* AgPd2Sc4 (No. 166), (0001) surface plane, film thickness 14.8 Å: DFT (r2SCAN) computed band gap 0.0 eV